DFT results

Formula, Case, Functional, Bader charge of O (one atom 1.0 Å from the defect's centre) [e], Bader charge of O (one atom 1.7 Å from the defect's centre) [e], Bader charge of O (one atom 2.1 Å from the defect's centre) [e], Bader charge of O (one atom 2.3 Å from the defect's centre) [e], Bader charge of Ti (one atom 2.5 Å from the defect's centre) [e], "Bader charge of O (one atom 2.7 Å from the defect's centre, the lower in value of 2 sorts there) [e]"
rutile titanium dioxide, "complex of aluminum on the titanium site and interstitial hydrogen, charge 0", DFT (r2SCAN), -1.39, -1.26, -1.28, -1.27, 2.33, -1.26